Simulation summary

compound, symmetry, system, method, remark, result
SnZrRa2O6, "Fm-3m, cubic", "Rb_Ra defect, substituted fraction x = 1/8", SCAN, doubtful: it includes the strain energy of another functional's geometry, substitution energy 4.51 eV
ZrMg2O4, "I41/amd, tetragonal", "Ga_Mg defect, substituted fraction x = 1/8", vdW-DF3-opt1, -, calculated widest gap near the Fermi level 3.883 eV; calculated gap between filled and empty levels 0.000 eV